Calculated properties

With r2SCAN, we obtain for V<sub>2</sub>CrNiIr<sub>2</sub>Al<sub>2</sub> (space group P-4m2, no. 115) an average interband dielectric loss factor ε″ over the 800–2500 nm band of 29.
Calculations on Ba2MgAg3 (space group Fmmm) with r2SCAN yield a cell volume per atom of 31.4 A^3/atom.